First-principles data

InB2AlP4 [Amm2, no. 38] | PBEsol | longest B–neighbour distance in the first coordination sphere: 2.083 angstrom
FeCoB2 [P2_1/m, no. 11], -1.6% equibiaxial strain in (001) | PBE | longest B–neighbour distance in the first coordination sphere: 1.797 angstrom | ε⊥ (normal to the (001) plane): 1.883 %
MoCrB8 [C2/m], +1.6% uniaxial strain along [010] | PBEsol | longest B–neighbour distance in the first coordination sphere: 2.275 angstrom | strain averaged over the two transverse directions: -0.242 %
TiB [Pnma, no. 62] | PBEsol | longest B–neighbour distance in the first coordination sphere: 1.804 angstrom
Co4B3 [C2/c, no. 15], +3% equibiaxial strain in (100) | PBE | longest B–neighbour distance in the first coordination sphere: 2.577 angstrom | ε⊥ (normal to the (100) plane): -2.099 %
GaB2P3 [Cmc2_1, no. 36], -1.2% equibiaxial strain in (100) | PBE | longest B–neighbour distance in the first coordination sphere: 2.072 angstrom | ε⊥ (normal to the (100) plane): 0.391 %
Re3B [Cmcm] | r2SCAN | longest B–neighbour distance in the first coordination sphere: 2.245 angstrom
GaB7N4P4 [Pmm2, no. 25], at 1 GPa | PBE+D3(BJ) | longest B–neighbour distance in the first coordination sphere: 1.775 angstrom | volumetric change: -2.830 %
B2NP [Pmm2], at 0.5 GPa | rev-vdW-DF2 | longest B–neighbour distance in the first coordination sphere: 1.555 angstrom | volumetric change: -1.754 %
CoNi3B2 [Fmm2, no. 42] | PBE | longest B–neighbour distance in the first coordination sphere: 2.141 angstrom
AlB3N4 [Pmm2, no. 25], at 6 GPa | rev-vdW-DF2 | longest B–neighbour distance in the first coordination sphere: 1.493 angstrom | volumetric change: -10.02 %
CoB [Pnma, no. 62], at 10 GPa | r2SCAN | longest B–neighbour distance in the first coordination sphere: 2.106 angstrom | volumetric change: -2.828 %
Al3B5N8 [Pmm2], at 1.5 GPa | rev-vdW-DF2 | longest B–neighbour distance in the first coordination sphere: 1.606 angstrom | volumetric change: -3.742 %
AlBNSb [Pmm2, no. 25], at 3 GPa | PBE+D3(BJ) | longest B–neighbour distance in the first coordination sphere: 1.513 angstrom | volumetric change: -5.461 %
Fe2NiPtB4 [Pm, no. 6], -2% equibiaxial strain in (001) | PBEsol | longest B–neighbour distance in the first coordination sphere: 2.366 angstrom | ε⊥ (normal to the (001) plane): 3.278 %
AlBN2 [Amm2, no. 38], at 4 GPa | PBE+D3(BJ) | longest B–neighbour distance in the first coordination sphere: 1.579 angstrom | volumetric change: -7.722 %
B3N2P [Cm, no. 8], uniaxial [010] strain of -2.4% | PBEsol | longest B–neighbour distance in the first coordination sphere: 1.682 angstrom | strain averaged over the two transverse directions: 0.271 %